GGA-PBE predicts that NbTaY6O14 (space group C2/m) has an a-axis length of 10.54 Å, a lattice constant b of 7.447 Å, a unit-cell parameter c of 7.509 Å, a mass density of 5.812 g/cm3, an average nearest-neighbor distance of 2.102 Å and a β (conventional cell) of 90.02 °.